Computed values

When F on the O site (FO) (site 2 of 5) in monoclinic scandium oxide (site fraction 1/18) is calculated with SevenNet-0 (machine-learned potential), the substitution energy is -0.08 eV. When Ca substituting for K (10-fold site) in K4CdAs2 (space group R-3m) (1 in 16) is calculated with LDA (remark: doubtful: it includes the strain energy of another functional's geometry), the substitution energy is -0.18 eV.